Task: estimate the r2SCAN result for the (010) Li$_{2}$ZnGeO$_{4}$ surface in Pc, no. 7.
Answer: E$_{surf}$ 0.90 J m⁻²

Task: estimate the r2SCAN result for the (10-12) CaAg$_{2}$Te$_{2}$ surface in P-3m1, no. 164.
Answer: E$_{surf}$ 0.31 J m⁻²

Q: What does r2SCAN give for the (010) Zn$_{2}$TeS surface in Cm, no. 8?
A: The E$_{surf}$ is 0.33 J m⁻².

Q: What does r2SCAN give for the (111) Co$_{2}$N surface in Pnnm, no. 58?
A: The E$_{surf}$ is 1.26 J m⁻².

Task: estimate the r2SCAN result for the (102) LiBaN surface in P4$_{2}$/mmc, no. 131 (remark: perhaps lowered by a distortion).
Answer: E$_{surf}$ 0.55 J m⁻²

Q: What does r2SCAN give for the (10-12) HfZr$_{2}$Rh$_{3}$ surface in P-3m1, no. 164?
A: The E$_{surf}$ is 1.48 J m⁻².

Q: What does r2SCAN give for the (001) surface of mullite-type Al$_{5}$O$_{6}$(BO$_{3}$) (remark: may be polar)?
A: The E$_{surf}$ is 1.35 J m⁻².

Task: estimate the r2SCAN result for the (102) Fe$_{2}$Al$_{9}$ surface in P2$_{1}$/c, no. 14.
Answer: E$_{surf}$ 1.39 J m⁻²

Task: estimate the r2SCAN result for the (10-14) Cu$_{3}$MgFe$_{2}$O$_{8}$ surface in R-3m, no. 166.
Answer: E$_{surf}$ 1.37 J m⁻²

Q: What does r2SCAN give for the (0001) SrAl$_{2}$As$_{2}$O$_{7}$ surface in R32, no. 155?
A: The E$_{surf}$ is 0.80 J m⁻².

Task: estimate the r2SCAN+rVV10 result for the (110) In$_{2}$SbP surface in I-42d, no. 122.
Answer: E$_{surf}$ 0.66 J m⁻²

Q: What does PBEsol give for the (110) surface of AuGa in Pnma?
A: The E$_{surf}$ is 0.94 J m⁻².

Q: What does r2SCAN+rVV10 give for the (112) surface of Cs4InI5 in I4?
A: The E$_{surf}$ is 0.19 J m⁻².

Task: estimate the r2SCAN result for the (10-1) surface of HfTa3N6 in P21/m.
Answer: E$_{surf}$ 1.47 J m⁻²

Task: estimate the r2SCAN result for the (10-12) surface of Mg2ZnP2 in P3m1.
Answer: E$_{surf}$ 0.73 J m⁻²

Task: estimate the r2SCAN+rVV10 result for the (10-11) surface of Ba3Bi2O8 in R-3m.
Answer: E$_{surf}$ 0.70 J m⁻²

Task: estimate the r2SCAN+rVV10 result for the (13-3) surface of Zn3Te2Se in Cc.
Answer: E$_{surf}$ 0.46 J m⁻²

Task: estimate the r2SCAN result for the (10-11) Sc$_{3}$Sn surface in P6$_{3}$/mmc, no. 194.
Answer: E$_{surf}$ 1.34 J m⁻²

Task: estimate the r2SCAN result for the (116) Fe$_{2}$Pt surface in I4$_{1}$/amd, no. 141.
Answer: E$_{surf}$ 1.96 J m⁻²

Task: estimate the r2SCAN result for the (011) surface of Ca2NiAlO5 in Ima2.
Answer: E$_{surf}$ 1.52 J m⁻²

Q: What does r2SCAN give for the (51-1) Fe$_{8}$Co$_{2}$Cu surface in C2/m, no. 12?
A: The E$_{surf}$ is 2.44 J m⁻².

Task: estimate the r2SCAN result for the (021) Ir$_{4}$ZnAl$_{3}$ surface in Pmmm, no. 47.
Answer: E$_{surf}$ 2.58 J m⁻²

Q: What does r2SCAN give for the (331) full-Heusler Fe$_{2}$VSi surface?
A: The E$_{surf}$ is 2.63 J m⁻².

Q: What does r2SCAN give for the (101) AgMgGaTe$_{3}$ surface in Cc, no. 9?
A: The E$_{surf}$ is 0.33 J m⁻².

Task: estimate the r2SCAN result for the (031) GeSi$_{7}$ surface in P1, no. 1 (remark: may be polar).
Answer: E$_{surf}$ 1.60 J m⁻²

Task: estimate the r2SCAN result for the (10-12) V$_{3}$C surface in P6$_{3}$22, no. 182.
Answer: E$_{surf}$ 3.06 J m⁻²

Q: What does r2SCAN give for the (301) Fe$_{8}$Al surface in I4/mmm, no. 139?
A: The E$_{surf}$ is 2.36 J m⁻².

Q: What does PBEsol give for the (107) surface of Sr2Cu6P5 in I4/mmm?
A: The E$_{surf}$ is 0.67 J m⁻².

Task: estimate the r2SCAN result for the (331) Ni$_{7}$As surface in Fm-3m, no. 225.
Answer: E$_{surf}$ 2.01 J m⁻²

Q: What does r2SCAN+rVV10 give for the (110) cubic antiperovskite Ca$_{3}$PN surface (remark: may be polar)?
A: The E$_{surf}$ is 1.89 J m⁻².

Q: What does r2SCAN give for the (121) surface of HgAsP in I212121?
A: The E$_{surf}$ is 0.36 J m⁻².

Q: What does r2SCAN give for the (0001) GdMg$_{5}$Sb$_{4}$ surface in P-3m1, no. 164?
A: The E$_{surf}$ is 0.38 J m⁻².